Simulation summary

## clean α-Al2O3(0001), surface Al atom (bonded to 3 O and H; 0.4 Å above the adsorbate-free surface's top heavy atom) beside intact adsorbed SiH2I2, 0.73 nm⁻² coverage
r²SCAN on r²SCAN+rVV10 geometries results
remark: at best metastable, as a reacted form is lower
net Bader charge of the aluminum atom in the ground state: 2.44 e
final-state Bader charge of Al, including the core-hole charge: 2.79 e